Calculated properties

Ir₆SnGe in I4̄2m, #121 by PBEsol (remark: doubtful: the cell and its end members may not have kept one structure) => energy of mixing from Ir3Ge and Ir3Sn in the I4/mcm structure 32.76 meV/atom